First-principles data

At the PBEsol on HSE06 bands + SOC level, holes in ordered In₀.₅Al₀.₅N in Pmc2₁, No. 26 shows a conductivity mass at 300 K (a) of 0.47 m_e, a conductivity mass at 300 K (b) of 4.5 m_e and a conductivity mass at 300 K (c) of 3.0 m_e.
At the PBEsol on HSE06 bands level, n-type carriers in α-aluminium oxide in R3̄c, No. 167 shows a conductivity mass at 300 K (a) of 0.38 m_e and a conductivity mass at 300 K (c) of 0.41 m_e.
At the PBEsol on HSE06 bands level, n-type carriers in Mg₂PN₃ in Cmc2₁, No. 36 shows a conductivity mass at 300 K (a) of 0.40 m_e, a conductivity mass at 300 K (b) of 0.38 m_e and a conductivity mass at 300 K (c) of 0.45 m_e.
At the PBEsol on HSE06 bands level, n-type carriers in β-indium monoselenide shows a conductivity mass at 300 K (a) of 0.15 m_e and a conductivity mass at 300 K (c) of 0.11 m_e.
At the PBEsol on HSE06 bands level, n-type carriers in beta-beryllia shows a conductivity mass at 300 K (a) of 0.61 m_e and a conductivity mass at 300 K (c) of 0.54 m_e.
At the PBEsol on HSE06 bands + SOC level, holes in chalcopyrite copper aluminum sulfide shows a conductivity mass at 300 K (a) of 1.7 m_e and a conductivity mass at 300 K (c) of 0.88 m_e.
According to PBEsol on HSE06 bands, holes in rhombohedral molybdenum(IV) sulfide (remark: The mobility isn't shown to be converged with the carriers' mesh of wavevectors) has a conductivity mass at 300 K (a) of 0.66 m_e and a conductivity mass at 300 K (c) of 0.83 m_e.
According to PBEsol on HSE06 bands + SOC, holes in ferroelectric LN in R3c, No. 161 (remark: The power factor isn't converged with the carriers' mesh of wavevectors; At their thermal speed the carriers would travel less than 0.5 nm between collisions, so transport in bands, which the calculation assumes, doesn't hold) has a conductivity mass at 300 K (a) of 2.5 m_e and a conductivity mass at 300 K (c) of 5.3 m_e.
According to PBEsol on HSE06 bands, holes in tungstenite (tungsten disulphide) in P6₃/mmc, No. 194 has a conductivity mass at 300 K (a) of 0.60 m_e and a conductivity mass at 300 K (c) of 0.73 m_e.
According to PBEsol on HSE06 bands, holes in zircon-type ZrSiO₄ (remark: Along at least one direction, the mobility isn't converged) has a conductivity mass at 300 K (a) of 1.8 m_e and a conductivity mass at 300 K (c) of 6.3 m_e.
At the PBEsol on HSE06 bands + SOC level, holes in 1T-zirconium diselenide shows a conductivity mass at 300 K (a) of 0.59 m_e and a conductivity mass at 300 K (c) of 0.32 m_e.
At the PBEsol on HSE06 bands level, n-type carriers in anatase titania (remark: The power factor isn't converged with the carriers' mesh of wavevectors) shows a conductivity mass at 300 K (a) of 0.45 m_e and a conductivity mass at 300 K (c) of 3.6 m_e.
According to PBEsol on HSE06 bands, n-type carriers in delafossite copper indium oxide has a conductivity mass at 300 K (a) of 0.44 m_e and a conductivity mass at 300 K (c) of 0.53 m_e.
According to PBEsol on HSE06 bands + SOC, holes in chalcopyrite magnesium silicon phosphide in I4̄2d, No. 122 has a conductivity mass at 300 K (a) of 0.65 m_e and a conductivity mass at 300 K (c) of 0.37 m_e.
At the PBEsol on HSE06 bands level, n-type carriers in disilicon dinitride oxide in Cmc2₁, No. 36 shows a conductivity mass at 300 K (a) of 0.44 m_e, a conductivity mass at 300 K (b) of 0.50 m_e and a conductivity mass at 300 K (c) of 0.47 m_e.
According to PBEsol on HSE06 bands + SOC, holes in wurtzite gallium(III) phosphide has a conductivity mass at 300 K (a) of 0.59 m_e and a conductivity mass at 300 K (c) of 0.91 m_e.
At the PBEsol on HSE06 bands level, holes in wurtzite-derived Zn₂PN₃ (remark: Along at least one direction, the mobility isn't converged) shows a conductivity mass at 300 K (a) of 0.64 m_e, a conductivity mass at 300 K (b) of 0.77 m_e and a conductivity mass at 300 K (c) of 1.9 m_e.
According to PBEsol on HSE06 bands + SOC, n-type carriers in CdI2-type hafnium diselenide (remark: The power factor isn't converged with the carriers' mesh of wavevectors) has a conductivity mass at 300 K (a) of 0.38 m_e and a conductivity mass at 300 K (c) of 1.8 m_e.
At the PBEsol on HSE06 bands level, n-type carriers in ordered Sc₀.₅Al₀.₅N in Pmc2₁, No. 26 (remark: Along at least one direction, the mobility isn't converged; The power factor isn't converged with the carriers' mesh of wavevectors) shows a conductivity mass at 300 K (a) of 0.69 m_e, a conductivity mass at 300 K (b) of 0.91 m_e and a conductivity mass at 300 K (c) of 0.85 m_e.
According to PBEsol on HSE06 bands + SOC, n-type carriers in chalcopyrite magnesium germanium phosphide has a conductivity mass at 300 K (a) of 0.35 m_e and a conductivity mass at 300 K (c) of 0.45 m_e.
At the PBEsol on HSE06 bands + SOC level, holes in cooperite (platinum monosulfide) (remark: Along at least one direction, the mobility isn't converged) shows a conductivity mass at 300 K (a) of 0.43 m_e and a conductivity mass at 300 K (c) of 3.4 m_e.
According to PBEsol on HSE06 bands + SOC, n-type carriers in digallium pentatelluride in I4/m, No. 87 (remark: The mobility isn't shown to be converged with the carriers' mesh of wavevectors) has a conductivity mass at 300 K (a) of 0.26 m_e and a conductivity mass at 300 K (c) of 0.18 m_e.
At the PBEsol on HSE06 bands level, n-type carriers in indium monosulfide in Pnnm, No. 58 shows a conductivity mass at 300 K (a) of 0.72 m_e, a conductivity mass at 300 K (b) of 0.23 m_e and a conductivity mass at 300 K (c) of 0.48 m_e.
At the PBEsol on HSE06 bands + SOC level, n-type carriers in NbTaLi₂O₆ in R3, No. 146 (remark: The mobility isn't shown to be converged with the carriers' mesh of wavevectors; The conductivity mass isn't shown to be converged with the carriers' mesh of wavevectors) shows a conductivity mass at 300 K (a) of 2.2 m_e and a conductivity mass at 300 K (c) of 1.2 m_e.
At the PBEsol on HSE06 bands + SOC level, holes in alpha-quartz silicon dioxide in P3₂21, No. 154 (remark: At their thermal speed the carriers would travel less than 0.5 nm between collisions, so transport in bands, which the calculation assumes, doesn't hold) shows a conductivity mass at 300 K (a) of 9.1 m_e and a conductivity mass at 300 K (c) of 2.3 m_e.
At the PBEsol on HSE06 bands level, n-type carriers in chalcopyrite cadmium silicon arsenide in I4̄2d, No. 122 shows a conductivity mass at 300 K (a) of 0.098 m_e and a conductivity mass at 300 K (c) of 0.082 m_e.
At the PBEsol on HSE06 bands + SOC level, holes in wurtzite zinc telluride in P6₃mc, No. 186 shows a conductivity mass at 300 K (a) of 0.40 m_e and a conductivity mass at 300 K (c) of 1.0 m_e.
According to PBEsol on HSE06 bands, electrons in zircon-type ScVO4 in I41/amd has a conductivity mass at 300 K (a) of 1.3 m_e and a conductivity mass at 300 K (c) of 0.87 m_e.
According to PBEsol on HSE06 bands, holes in gallium(II) sulfide in R3̄m, No. 166 has a conductivity mass at 300 K (a) of 2.4 m_e and a conductivity mass at 300 K (c) of 0.21 m_e.
According to PBEsol on HSE06 bands, n-type carriers in wurtzite aluminum nitride has a conductivity mass at 300 K (a) of 0.32 m_e and a conductivity mass at 300 K (c) of 0.30 m_e.
At the PBEsol on HSE06 bands + SOC level, holes in chalcopyrite AgAlS2 in I-42d (remark: At their thermal speed the carriers would travel less than 0.5 nm between collisions, so transport in bands, which the calculation assumes, doesn't hold) shows a conductivity mass at 300 K (a) of 1.7 m_e and a conductivity mass at 300 K (c) of 2.9 m_e.
According to PBEsol on HSE06 bands + SOC, holes in CdI2-type hafnium disulphide (remark: The mobility isn't shown to be converged with the carriers' mesh of wavevectors; The power factor isn't converged with the carriers' mesh of wavevectors) has a conductivity mass at 300 K (a) of 2.9 m_e and a conductivity mass at 300 K (c) of 0.34 m_e.